DFT results

Within r2SCAN, an O atom (bonded to 4 In; 3.02 Å from the defect) at an O vacancy with one H 3.2 Å away (charge -1; as H on metal; the missing O was bonded to 4 In; the metals nearest to the vacant site are In at 1.8 Å, In at 1.8 Å, In at 2.4 Å, In at 3.8 Å and In at 3.8 Å) in amorphous In-Ga-O with In:Ga = 3:1 (remark: such values missed their lab check; a learned potential made the glass; metals trap two of the electrons, and in HSE06 such forms are almost never as stable as charge +1) is found to have a C_Q(¹⁷O) of -1.43 MHz and a quadrupolar asymmetry parameter ηQ of 0.81.

HBr/Si(111):OH, with each top-layer Si bonded to a single OH (coverage 0.87 per nm², reacted: split into Br (unbound) and H (on O), 1 Br-H bond opened) was studied in rev-vdW-DF2//r2SCAN+rVV10 (remark: not checked against measurements; an idealized termination; other products may be lower), where its reactive adsorption energy E_ads vs. gas-phase adsorbate (more negative = stronger binding) equals -0.61 eV.

Ni on Mg's site in MgO (Fm-3m) (charge +1, spin 1/2, about D4h symmetry, nucleus: Mg with 6 O at 2.08 to 2.11 Å, 4.23 Å from the atom with the most spin, mean of 2 alike) was studied in HSE06, where its CQ(²⁵Mg) equals 0.22 MHz, its spin density integrated over the atom's Voronoi cell equals 0.005 electrons, its l = 0 projected spin population in the atom's PAW sphere equals 0.001 electrons, its p contribution to the site's PAW-sphere spin magnetisation equals 0.001 electrons and its d-projected spin magnetization within the atom's PAW sphere equals 0.001 electrons.

An O atom (bonded to 2 Al at 1.74 Å and 1 In at 2.17 Å; 3.9 Å from the defect's centre; 1.3 Å into the amorphous Al2O3 from the interface) at a Ga dangling bond (backed by two As and one O) with added Cl (charge 0; 0.1 Å into the In0.5Ga0.5As from the interface) in a stack of Al₂O₃ on In₀.₅Ga₀.₅As(001) (cation-term.) was studied in HSE06 ΔSCF (remark: atoms' shifts narrowly missed their lab check; one small model of the interface; the alloy is an ordered stand-in), where its O 1s CLS vs. the same atom with the defect absent equals -0.16 eV.

rutile GeO₂ (P42/mnm) doped with Ti on 4.17% of the Ge sites (1.5×10²¹ cm⁻³) (periodic array of neutral dopants, at the undoped r2SCAN lattice, site symmetry mmm) was studied in r2SCAN (remark: not checked against measurements), where its average distance from Ti to its nearest neighbors equals 1.936 Å, its shortest nearest-neighbour bond length at the titanium atom equals 1.928 Å, its longest bond distance from Ti to its first coordination shell equals 1.953 Å, its displacement Δr of Ti relative to the host lattice site equals 0.00 Å and its mean radius R1 of the replaced atom's first coordination shell in the dopant-free host equals 1.888 Å.

Randomly placed Ti atoms on Ni sites in NiSi (Pnma) (3.1 per 100 lattice sites, or 6% of the Ni sites) was studied in PBEsol, where its typical spacing from one titanium atom to the closest other titanium atom equals 4.19 Å, its typical distance d(Ti–Ni) to the closest Ni atom equals 2.61 Å, its typical distance d(Ti–Si) to the closest Si atom equals 2.43 Å, its typical spacing from one nickel atom to the closest other nickel atom equals 2.64 Å, its typical distance d(Ni–Si) to the closest Si atom equals 2.27 Å and its typical spacing from one silicon atom to the closest other silicon atom equals 2.62 Å.

Within r2SCAN, a substitutional H on an O site in amorphous indium tantalum oxide (In/Ta = 5/1) (remark: a learned potential made the glass; not checked against measurements; leaves out levels buried in the valence band) is found to have a standard deviation over sites of the occupied Kohn-Sham defect level, charge -1 of 0.16 eV.

the HCl* dissociation step to Cl* + H* on RhAl(110), Al/Rh termination, 8.9 O per nm² precoverage (A = 1.01 nm²) was studied in r2SCAN+rVV10//rev-vdW-DF2 (remark: the same calculation in rev-vdW-DF2 missed its lab check on clean surfaces' barriers; the saddle has no imaginary mode on a rigid slab; the surface itself rearranges; may include a further rebuilding of the surface; the clean surface's value is doubtful; the top lies below the separated reactants or products), where its ΔETS relative to the clean surface (gas-phase reference for both) equals -0.25 eV.

One impact of a neutral 25 eV Br atom on reorganized amorphous Si₃N₄ network with fluorine and NH present (normal incidence aimed 1.77 Å from H and 1.30 Å from N, the first 0.7 Å above the top and the second at the top, slab at 0 K, host's highest atom as depth zero with negative values above it) was studied in r2SCAN molecular dynamics (remark: one trajectory, not a mean; a learned potential made the glass), where its potential energy change ΔV at 1.2 fs along the trajectory equals -0.15 eV, its potential energy change ΔV at 9.2 fs along the trajectory equals -0.31 eV, its potential energy change ΔV at 17.3 fs along the trajectory equals -0.23 eV, its potential energy change ΔV at 25.4 fs along the trajectory equals 1.34 eV, its potential energy change ΔV at 35.1 fs along the trajectory equals 4.40 eV and its potential energy change ΔV at 46 fs along the trajectory equals 9.13 eV.

Within rev-vdW-DF2, HCO* on Mo(321) at an acac precoverage of 1.8 nm⁻² (1.67 nm² cell, acac: acetylacetonate) (remark: this method missed its lab check on clean surfaces; the layer has a lower arrangement that the search missed; the clean surface's cell may differ in width) is found to have a change in adsorption energy relative to the clean surface (positive = weaker binding) of -0.01 eV.

Within r2SCAN+rVV10, perovskite BaTiO3 with 2 In for Ti and 1 O vacancy in 8 formula units (lowest arrangement found, stress-free, space group P1, pseudocubic axes a ≤ b ≤ c) (remark: this method missed its lab check) is found to have a frequency of the soft mode polarized along a of 252 1/cm, a soft TO mode frequency for E ∥ b of 252 1/cm, a soft-mode frequency along the c axis of 224 1/cm, a fraction of the a-axis ionic permittivity due to the soft mode of 0.18, a b-axis soft-mode contribution normalized to the b-axis ionic dielectric constant of 0.20 and a relative weight of the soft mode in the phonon part of the permittivity (E ∥ c) of 0.29.

Within r2SCAN, an O atom (neighbours Ga at 1.93 Å (which has 5 O), In at 2.12 Å (6 O), In at 2.27 Å (5 O), Zn at 2.31 Å (4 O); 2.5 Å from the defect) at an O vacancy with one H 2.8 Å away (charge -1; as H on metal; the missing O was bonded to 3 In; the metals nearest to the vacant site are In at 1.9 Å, In at 2.0 Å, In at 2.5 Å, In at 3.1 Å and In at 3.2 Å) in amorphous multicomponent oxide with In, Ga and Zn cations in a mole ratio of 4:2:3 (remark: such values missed their lab check; a learned potential made the glass; metals trap two of the electrons, and in HSE06 such forms are almost never as stable as charge +1; the sign means little, as η is near 1) is found to have a C_Q(¹⁷O) of -2.40 MHz and a quadrupolar asymmetry parameter ηQ of 0.86.

a capacitor at V = 0 (film: wurtzite Al₀.₆₇Sc₀.₃₃N (0001), both electrodes: TiN (111) with Ti termination) (8 cation planes thick, ordered alloy with zigzag chains of the rarer cation, rock-salt TiN strained to fit the film, single domain, with Ga in place of all the outermost cations at its top interface, polarized away from the top interface) was studied in LDA on r2SCAN+rVV10 geometries (remark: not checked against measurements; the electrode is strained by up to 5.6%; an interface reacted; carriers spilled into the film in r2SCAN+rVV10, so barriers and fields reflect a pinned band edge, not the interface), where its change in the top electron barrier on going from the stoichiometric to the off-stoichiometric interface equals -1.29 eV.

Within r2SCAN+rVV10 on rescaled r2SCAN geometries, Cᵢ diffusion in TaSi₂ (P6₂22) (remark: not checked against measurements) is found to have an activation energy for migration along [001] neglecting zero-point energy of 0.79 eV and an Em along [001] (incl. r2SCAN ZPE) of 0.75 eV.

Within HISS, an O vacancy with added NH near the interface of amorphous SiO₂ on amorphous InGaZnO₄ (6.4 angstroms inside the InGaZnO₄ (amorphous) from interface 1) (remark: one site in one model; a metastable level in HSE06; the passivant doesn't stay bonded at the defect; includes a wider rearrangement of the stack; an unsure charge correction; the same calculation in HSE06 missed its lab check) is found to have a trap energy ET − EV for the +5/+4 transition, with respect to the a-InGaZnO₄ valence band of 2.27 eV and a trap energy ET − EV for the +4/+3 transition, with respect to the a-InGaZnO₄ valence band of 1.51 eV.

Within r2SCAN on HSE06 geometries, the Ta_Hf–Lu_Hf pair in baddeleyite-type HfO₂ (+1 charge state, S = 1/2, symmetry close to C1) is found to have a total spin population on the Hf atoms of -0.04 electrons, a total spin population on the Lu atoms of 0.00 electrons, a total spin population on the O atoms of 1.04 electrons and a total spin population on the Ta atoms of 0.00 electrons.